We ran LDA on a (001) superlattice of rock-salt MgO and CaO (3 and 1 cation planes in turn, stress-free) (remark: not checked against measurements) and found that its energy relative to 0.75 rock-salt MgO + 0.25 rock-salt CaO is 210.7 meV per formula unit.